DFT results

SnSi$_{3}$O$_{8}$ (space group Cmmm) was studied in evGW0@r2SCAN, where its calculated band gap equals 6.4 eV.

Within GGA-PBEsol, intermetallic BaZnCu (space group P$\bar{6}$m2) (in the BaAuCu lattice) is found to have a resistivity from phonons at 300 K (in the basal plane) of 18.98 μΩ cm, a resistivity from phonons at 300 K (along c) of 30.22 μΩ cm, an electron-phonon coupling constant λ of 0.449 and an electrons' mean free path at 300 K of 6.464 nm.